First-principles data

isolated slab with 7 metal-atom layers built from bulk P42/nmc ZrO₂ in the (112) orientation, indices based on a 3.6 × 3.6 × 5.2 Å unit cell, bare surfaces by r²SCAN+rVV10 (remark: not checked against measurements) → surface stress along the cell's 5.08 Å edge (positive if tensile) -2.51 N/m, surface stress perpendicular to the cell's 5.08 Å edge (positive if tensile) 6.79 N/m, magnitude of the shear surface stress along the cell's 5.08 Å edge 0.49 N/m